Calculated properties

Q: What does r²SCAN give for YGeTaO<sub>6</sub> in No. 149?
A: The cell length a is 5.104 Å, the c is 4.863 Å, the calculated density is 6.637 g/cm3, the ⟨d<sub>NN</sub>⟩ is 1.958 Å, the minimum first-shell coordination distance d<sub>min</sub> of O is 1.904 Å and the longest center-to-vertex distance in the O coordination polyhedron is 1.988 Å.

Task: estimate the PET-OMat-S (machine-learned potential) result for Ca<sub>2</sub>MgMoO<sub>6</sub> in No. 12.
Answer: VRH shear modulus G 72.12 GPa, Young's modulus E in the Hill approximation 182.8 GPa, Hill-averaged Poisson ratio 0.267, longitudinal wave velocity of the polycrystalline aggregate 7.415 km s⁻¹, polycrystalline transverse sound velocity 4.181 km s⁻¹ and Debye temperature Θ<sub>D</sub> from the average sound velocity 606.0 K

Task: estimate the SevenNet-l3i5+D3(BJ) (machine-learned potential) result for SbIn3S6 in P21/m.
Answer: ΔH<sub>f</sub> -0.59 eV atom⁻¹

Q: What does SevenNet-0 (machine-learned potential) give for CsNaTa2O6 in Amm2?
A: The ΔH<sub>f</sub> is -2.55 eV atom⁻¹.